First-principles data

HfTi3O8 [Immm], -1% uniaxial strain along [010]
functional: MACE-MPA-0+D3(BJ) (machine-learned potential)
energy relative to the unstrained structure: 1.384 meV per atom
uniaxial stress (tension positive): -4.066 GPa

TiO$_2$ [P4$_2$/nmc]
functional: PBEsol
density: 4.569 g/cm3
nearest-neighbor distance averaged over all atoms: 1.893 Å
lattice parameter a: 3.368 Å
cell parameter along the c axis: 5.117 Å
average nearest-neighbor distance at the 4-coordinate Ti site: 1.893 Å
experimental value: TiO2 (rutile, P42/mnm): density 4.2 g/cm³ (293 K)

Cs$_2$PbSnCl$_6$ [P4/m], -1% uniaxial strain along [110]
functional: PBEsol
hole effective mass (harmonic mean over directions): 0.169 m₀
energy relative to the unstrained structure: 0.577 meV per atom
uniaxial stress (tension positive): -0.382 GPa

TaNbO$_5$ [Pm], at 8 GPa
functional: LDA
density: 7.026 g/cm3
nearest-neighbor distance averaged over all atoms: 1.889 Å
min. Ta–1NN distance: 1.881 Å
relative change in volume ΔV/V$_0$: -10.69 %